DFT results

PBEsol predicts that rhombohedral Li3MoO3F3 [R3, No. 146] has a static εr of 10.5. PBEsol predicts that BaPbO3 [C2/m] (remark: doubtful) has a static εr of 14.8. PBEsol predicts that CsNaTe [P-6m2] has a static εr of 10.1. PBEsol predicts that rhombohedral Na7TaO6 [R3, No. 146] has a static εr of 12.3. r²SCAN gives monoclinic CsVOBr4 [C2, No. 5] (remark: doubtful) a static εr of 6.8. r²SCAN gives rhombohedral Cs2SnTeO6 [R3, No. 146] a static εr of 7.1. PBEsol gives monoclinic Na2LiN9 [C2/m, No. 12] a static εr of 7.8. PBEsol gives rhombohedral In2C3N6 [R-3c, No. 167] a static εr of 9.5. PBEsol predicts that KC2N2I [C2/m] has a static εr of 5.4. PBEsol predicts that monoclinic RbKCaSnO4 [P2/m, No. 10] (-1.5% (001) biaxial strain) has a static εr of 11.0. PBEsol gives tetragonal Ba4AsTe2I [I4/mmm, No. 139] (remark: doubtful) a static εr of 17.8. N12 predicts that cubic GaNbO4 [F-43m, No. 216] (uniaxially strained by +1.5% along [110]) has a static εr of 4.3. r²SCAN gives RbLi2BiBr3Cl3 [P1] a static εr of 9.6. r²SCAN gives tetragonal Mg2CdZnSe4 [P-4m2, No. 115] (-1% (110) biaxial strain) a static εr of 8.1. r²SCAN predicts that monoclinic RbNa2Sc3Se6 [Cm, No. 8] has a static εr of 16.3. r²SCAN predicts that InSeO3F [P21/m] has a static εr of 7.8.